DFT results

Formula; Symmetry; System; Functional; Remark; Result
Al2OsW2; I4/mmm, tetragonal; -; r2SCAN; -; total magnetic moment per atom 0.00 μB per atom
ordered AgAlTe0.5S1.5; C2, monoclinic; (101) surface; r2SCAN; on (101), nearest to Al and S; "kinetic barrier to dissociation of surface-bound H2 with the r2SCAN meta-GGA 0.54 eV; r2SCAN E_act for surface dissociation of H2 (gas-phase initial state) 0.455 eV; H2 dissociation TS energy (r2SCAN) 0.45 eV"
Pd4GeSi; Pnma; -; r2SCAN; -; volume 14.6 Å³/atom
Co5Fe4; I4/mmm, tetragonal; -; r2SCAN; -; "shear elastic modulus 121 GPa; tensile modulus 302 GPa"